Simulation summary

| Compound | System | Method | Remark | Result |
|---|---|---|---|---|
| gas-phase oxidative addition MoCp(CO)(NO) + H2O → MoHCp(OH)(CO)(NO) | - | transition-state theory with Eckart tunneling on ωB97M-V//ωB97X-D3(BJ) (ωB97X-V for some structures) | this method missed its lab check on rates; may be far slower at low pressure | log10 of the rate constant in cm³ molecule⁻¹ s⁻¹ (100 °C, high-pressure limit) -15.4; log10 of the rate constant in cm³ molecule⁻¹ s⁻¹ (200 °C, high-pressure limit) -15.1; log10 of the rate constant in cm³ molecule⁻¹ s⁻¹ (300 °C, high-pressure limit) -14.8; log10 of the rate constant in cm³ molecule⁻¹ s⁻¹ (400 °C, high-pressure limit) -14.6 |
| the gas-phase abstraction Ti(CH3)Cl3 + H → Ti(CH3)Cl2 + HCl | - | transition-state theory with Eckart tunneling on CCSD(T)//ωB97X-D3(BJ) | not checked against measurements; a far lower saddle may exist; its basis overbinds saddles with such heavy atoms, so the barrier is probably too low | log10 of the rate constant in cm³ molecule⁻¹ s⁻¹ (100 °C, high-pressure limit) -12.0; log10 of the rate constant in cm³ molecule⁻¹ s⁻¹ (200 °C, high-pressure limit) -11.6; log10 of the rate constant in cm³ molecule⁻¹ s⁻¹ (300 °C, high-pressure limit) -11.3; log10 of the rate constant in cm³ molecule⁻¹ s⁻¹ (400 °C, high-pressure limit) -11.1 |
| gas-phase conversion of MoOCl₃ to MoO(SiH₃)Cl₂ via silylation by Si₂H₆ with release of SiH₃Cl | - | transition-state theory with Eckart tunneling on PW6B95-D3(BJ)//ωB97X-D3(BJ) | not checked against measurements | log10 of the rate constant in cm³ molecule⁻¹ s⁻¹ (100 °C, high-pressure limit) -26.3; log10 of the rate constant in cm³ molecule⁻¹ s⁻¹ (200 °C, high-pressure limit) -24.0; log10 of the rate constant in cm³ molecule⁻¹ s⁻¹ (300 °C, high-pressure limit) -22.5; log10 of the rate constant in cm³ molecule⁻¹ s⁻¹ (400 °C, high-pressure limit) -21.4 |
| gas-phase protolysis CoCp2 + HCl → CoCpCl + CpH | - | transition-state theory with Eckart tunneling on ωB97M-V//ωB97X-D3(BJ) | this method missed its lab check on rates; a lower saddle may exist; needs a change of spin, so may be far slower; a path in another spin may be far faster | log10 of the rate constant in cm³ molecule⁻¹ s⁻¹ (100 °C, doublet path, high-pressure limit) -28.1; log10 of the rate constant in cm³ molecule⁻¹ s⁻¹ (200 °C, doublet path, high-pressure limit) -24.9; log10 of the rate constant in cm³ molecule⁻¹ s⁻¹ (300 °C, doublet path, high-pressure limit) -22.8; log10 of the rate constant in cm³ molecule⁻¹ s⁻¹ (400 °C, doublet path, high-pressure limit) -21.3 |
| abstraction reaction TiCl₄ + SiCl₃ → TiCl₃ + SiCl₄ in the gas phase | - | transition-state theory with Eckart tunneling on ωB97M-V//ωB97X-D3(BJ) | not checked against measurements; overstated, as the saddle lies below the reactants | log10 of the rate constant in cm³ molecule⁻¹ s⁻¹ (100 °C, high-pressure limit) -14.6; log10 of the rate constant in cm³ molecule⁻¹ s⁻¹ (200 °C, high-pressure limit) -14.8; log10 of the rate constant in cm³ molecule⁻¹ s⁻¹ (300 °C, high-pressure limit) -14.8; log10 of the rate constant in cm³ molecule⁻¹ s⁻¹ (400 °C, high-pressure limit) -14.8 |
| the gas-phase ligand exchange Ni(CH2CHCH2)Cp + AlH3 → NiHCp + AlH2(CH2CHCH2) | - | transition-state theory with Eckart tunneling on r²SCAN-D4//ωB97X-D3(BJ) | not checked against measurements; in ωB97M-V at 300 °C it's limited by the products' separation, so only an upper bound; part of the path wasn't followed, so the barrier may be higher; needs a change of spin, so may be far slower; overstated, as the saddle lies below the reactants | log10 of the rate constant in cm³ molecule⁻¹ s⁻¹ (100 °C, triplet path, high-pressure limit) -20.9; log10 of the rate constant in cm³ molecule⁻¹ s⁻¹ (200 °C, triplet path, high-pressure limit) -17.8; log10 of the rate constant in cm³ molecule⁻¹ s⁻¹ (300 °C, triplet path, high-pressure limit) -15.7; log10 of the rate constant in cm³ molecule⁻¹ s⁻¹ (400 °C, triplet path, high-pressure limit) -14.3 |
| gas-phase reaction HN(CH3)2 + SiH(OSiH3)3 → H2 + Si(OSiH3)3(N(CH3)2) | second reactant: a molecular model of a hydride; surface modeled: silica | transition-state theory with Eckart tunneling on PBE0-D3(BJ)//ωB97X-D3(BJ) | not checked against measurements | log10 of the rate constant in cm³ molecule⁻¹ s⁻¹ (100 °C, high-pressure limit) -29.2; log10 of the rate constant in cm³ molecule⁻¹ s⁻¹ (200 °C, high-pressure limit) -26.3; log10 of the rate constant in cm³ molecule⁻¹ s⁻¹ (300 °C, high-pressure limit) -24.4; log10 of the rate constant in cm³ molecule⁻¹ s⁻¹ (400 °C, high-pressure limit) -23.0 |
| the gas-phase ligand exchange Cu(Me-amd) + BH3 → CuH + BH2N(C(CH3)(NCH3))(CH3) | Me-amd: N,N'-dimethylacetamidinate | transition-state theory with Eckart tunneling on CCSD(T)//ωB97X-D3(BJ) | not checked against measurements; in ωB97M-V at 300 °C it's limited by collisions, so only an upper bound; overstated, as the saddle lies below the reactants; the pair may be trapped as a complex; its basis overbinds saddles with such heavy atoms, so the barrier is probably too low | log10 of the rate constant in cm³ molecule⁻¹ s⁻¹ (100 °C, high-pressure limit) -9.2; log10 of the rate constant in cm³ molecule⁻¹ s⁻¹ (200 °C, high-pressure limit) -9.2; log10 of the rate constant in cm³ molecule⁻¹ s⁻¹ (300 °C, high-pressure limit) -9.1; log10 of the rate constant in cm³ molecule⁻¹ s⁻¹ (400 °C, high-pressure limit) -9.1 |
| abstraction reaction MoCl₅ + CH₃ → MoCl₄ + CH₃Cl in the gas phase | - | transition-state theory with Eckart tunneling on r²SCAN-D4//ωB97X-D3(BJ) | not checked against measurements; overstated, as the saddle lies below the reactants | log10 of the rate constant in cm³ molecule⁻¹ s⁻¹ (100 °C, high-pressure limit) -15.5; log10 of the rate constant in cm³ molecule⁻¹ s⁻¹ (200 °C, high-pressure limit) -15.2; log10 of the rate constant in cm³ molecule⁻¹ s⁻¹ (300 °C, high-pressure limit) -15.0; log10 of the rate constant in cm³ molecule⁻¹ s⁻¹ (400 °C, high-pressure limit) -14.8 |
| gas-phase reaction HfCp2Cl2 + cyclo[NHSiH2NHSiH2] → Hf(cyclo[NSiH2NHSiH2])CpCl2 + CpH | second reactant: a molecular model of a silazane ring of two Si; surface modeled: silicon nitride | transition-state theory with Eckart tunneling on PBE0-D3(BJ)//ωB97X-D3(BJ) | not checked against measurements; a structure keeps a stray imaginary mode | log10 of the rate constant in cm³ molecule⁻¹ s⁻¹ (100 °C, high-pressure limit) -30.2; log10 of the rate constant in cm³ molecule⁻¹ s⁻¹ (200 °C, high-pressure limit) -27.2; log10 of the rate constant in cm³ molecule⁻¹ s⁻¹ (300 °C, high-pressure limit) -25.2; log10 of the rate constant in cm³ molecule⁻¹ s⁻¹ (400 °C, high-pressure limit) -23.7 |
| protolytic cleavage of a ligand from TiF₄ by HN(CH₃)₂ yielding Ti(N(CH₃)₂)F₃ and HF in the gas phase | - | transition-state theory with Eckart tunneling on PBE0-D3(BJ)//ωB97X-D3(BJ) | the same calculation in ωB97M-V missed its lab check on rates | log10 of the rate constant in cm³ molecule⁻¹ s⁻¹ (100 °C, high-pressure limit) -21.8; log10 of the rate constant in cm³ molecule⁻¹ s⁻¹ (200 °C, high-pressure limit) -20.1; log10 of the rate constant in cm³ molecule⁻¹ s⁻¹ (300 °C, high-pressure limit) -19.0; log10 of the rate constant in cm³ molecule⁻¹ s⁻¹ (400 °C, high-pressure limit) -18.1 |
| gas-phase ligand exchange between WF₆ and AlH(CH₃)₂ to form WHF₅ and Al(CH₃)₂F | - | transition-state theory with Eckart tunneling on PBE0-D3(BJ)//ωB97X-D3(BJ) | not checked against measurements; overstated, as the saddle lies below the reactants | log10 of the rate constant in cm³ molecule⁻¹ s⁻¹ (100 °C, high-pressure limit) -14.6; log10 of the rate constant in cm³ molecule⁻¹ s⁻¹ (200 °C, high-pressure limit) -14.4; log10 of the rate constant in cm³ molecule⁻¹ s⁻¹ (300 °C, high-pressure limit) -14.3; log10 of the rate constant in cm³ molecule⁻¹ s⁻¹ (400 °C, high-pressure limit) -14.2 |
| gas-phase reaction CH3C(O)OH + Si(OH)3(Si(OH)3) → SiH(OH)3 + Si(OH)3(OC(O)(CH3)) | second reactant: a molecular model of an oxygen vacancy, which is an Si-Si bond; surface modeled: silica | transition-state theory with Eckart tunneling on r²SCAN-D4//ωB97X-D3(BJ) | not checked against measurements | log10 of the rate constant in cm³ molecule⁻¹ s⁻¹ (100 °C, high-pressure limit) -29.3; log10 of the rate constant in cm³ molecule⁻¹ s⁻¹ (200 °C, high-pressure limit) -26.6; log10 of the rate constant in cm³ molecule⁻¹ s⁻¹ (300 °C, high-pressure limit) -24.8; log10 of the rate constant in cm³ molecule⁻¹ s⁻¹ (400 °C, high-pressure limit) -23.6 |
| gas-phase protolysis Pt(MeCp)(CH3)3 + HI → Pt(CH3)3I + MeCpH | MeCpH: 1-methylcyclopentadiene | transition-state theory with Eckart tunneling on PW6B95-D3(BJ)//ωB97X-D3(BJ) | the same calculation in ωB97M-V missed its lab check on rates | log10 of the rate constant in cm³ molecule⁻¹ s⁻¹ (100 °C, high-pressure limit) -22.0; log10 of the rate constant in cm³ molecule⁻¹ s⁻¹ (200 °C, high-pressure limit) -20.3; log10 of the rate constant in cm³ molecule⁻¹ s⁻¹ (300 °C, high-pressure limit) -19.2; log10 of the rate constant in cm³ molecule⁻¹ s⁻¹ (400 °C, high-pressure limit) -18.3 |
| gas-phase reaction HfCp2Cl2 + Si(OH)(CH3)(OSiH3)2 → Hf(OSi(CH3)(OSiH3)2)CpCl2 + CpH | second reactant: a molecular model of a silanol beside a methyl; surface modeled: a low-k organosilicate | transition-state theory with Eckart tunneling on ωB97M-V//ωB97X-D3(BJ) | not checked against measurements | log10 of the rate constant in cm³ molecule⁻¹ s⁻¹ (100 °C, high-pressure limit) -23.7; log10 of the rate constant in cm³ molecule⁻¹ s⁻¹ (200 °C, high-pressure limit) -22.5; log10 of the rate constant in cm³ molecule⁻¹ s⁻¹ (300 °C, high-pressure limit) -21.6; log10 of the rate constant in cm³ molecule⁻¹ s⁻¹ (400 °C, high-pressure limit) -21.0 |
| abstraction reaction Al(CH₃)₂Cl + CH₃ → Al(CH₃)₂ + CH₃Cl in the gas phase | - | transition-state theory with Eckart tunneling on ωB97M-V//ωB97X-D3(BJ) | - | log10 of the rate constant in cm³ molecule⁻¹ s⁻¹ (100 °C, high-pressure limit) -35.6; log10 of the rate constant in cm³ molecule⁻¹ s⁻¹ (200 °C, high-pressure limit) -30.7; log10 of the rate constant in cm³ molecule⁻¹ s⁻¹ (300 °C, high-pressure limit) -27.6; log10 of the rate constant in cm³ molecule⁻¹ s⁻¹ (400 °C, high-pressure limit) -25.4 |